BaCaS₂ (space group P6₃/mmc); HSE06; theoretical maximum gap around the Fermi energy: 2.998 eV; theoretical E_LUMO − E_HOMO: 2.998 eV
Ga₅Al₃Te₃Se₅ (space group P3m1); DD-r²SCANH; theoretical maximum gap around the Fermi energy: 1.500 eV; theoretical E_LUMO − E_HOMO: 1.500 eV
MgCoF₅ (space group C2/c); HSE06 (remark: not the ground state); theoretical maximum gap around the Fermi energy: 3.805 eV; theoretical E_LUMO − E_HOMO: 3.805 eV; largest local magnetic moment (spin contribution): 3.324 μB
wurtzite-derived Zn₃MoN₄, C on the N site (site 2 of 3), 1 out of 16; HSE06; theoretical maximum gap around the Fermi energy: 1.889 eV; theoretical E_LUMO − E_HOMO: 1.022 eV; total spin moment ms of the cell: 1 μB; largest local magnetic moment (spin contribution): 0.280 μB